Calculated properties

Within r2SCAN meta-GGA, Y3Mg3Cu2Ga (P-62m) is found to have an absorption cross section per unit volume of a small sphere in water from 400 to 700 nm of 21 μm²/μm³ and an absorption cross section per unit volume of a small sphere in water from 700 to 1350 nm of 5.5 μm²/μm³.
Within r2SCAN meta-GGA, AgCuSn2S4 (silver copper tin sulfide) (Fmm2, #42) is found to have a Fermi-level density of states g(EF) in the presence of SOC of 0.13 per eV per atom.
Within r2SCAN+U, CoO2 (C2/m) is found to have a Drude plasma frequency of 1.16 eV, an rms electron group velocity at EF of 1.81 ×10⁵ m/s, a ρλ of 69.1 ×10⁻¹⁶ Ω m², a lowest free-carrier plasma energy of 0.09 eV, a maximum plasma energy ħω_p of 1.80 eV and a resistivity × MFP along the best axis of 29.1 ×10⁻¹⁶ Ω m².
MgCoNi2C (magnesium cobalt nickel carbide) (P4/mmm, #123) was studied in r2SCAN meta-GGA, where its shortest Ni–C bond length equals 1.89 Å, its shortest Co–C bond length equals 1.90 Å and its shortest Mg–Co bond length equals 2.68 Å.
Within r2SCAN meta-GGA, intermetallic MgPtAu (Cm, #8) is found to have an average Bader volume per Mg atom of 5.3 Å^3, an average Bader volume per Pt atom of 22.7 Å^3 and an average Bader volume per Au atom of 20.6 Å^3.
Within r2SCAN+U+rVV10, C2H9CoNO7P2 (P-1, #2) is found to have a Vzz(N) of -0.50 ×10²¹ V/m², an asymmetry parameter of the electric field gradient at N of 0.37, a N quadrupolar coupling constant CQ (absolute value) of 0.247 MHz, a highest nuclear quadrupole resonance frequency of nitrogen of 0.208 MHz, a Vzz(Co) of 8.94 ×10²¹ V/m² and an asymmetry parameter of the electric field gradient at Co of 0.65.
Y2SiP4O15 (P21212, #18) was studied in r2SCAN shifted to the HSE06 gap, where its a-axis refractive index at 589 nm equals 1.56, its RI at 589 nm (along b) equals 1.58 and its index of refraction along c at a wavelength of 589 nm equals 1.61.
Ag4IBr3 (I-42m, #121) was studied in r2SCAN+rVV10, where its energy separation between the two highest valence bands equals 0.00 eV.